Si2SO3 [C2] (C2 chemical order, 38% hetero-pairs) was studied in DFT (PBEsol), where its energy relative to the C2 order with 54% unlike pairs equals -19.58 meV/atom.